Simulation summary

When orthorhombic CuPd [Pmmn, orthorhombic] (on the lattice of PdAg) is calculated with MACE-MPA-0 (machine-learned potential), the bulk modulus is 46 GPa.
When tetragonal Ir2FeHf3 [P4/mmm, tetragonal] (+1.2% biaxial strain in the (001) plane) is calculated with PET-OMat-S (machine-learned potential), the energy relative to the unstrained cell is 2.610 meV/atom and the mean in-plane stress, positive in tension is 2.199 GPa.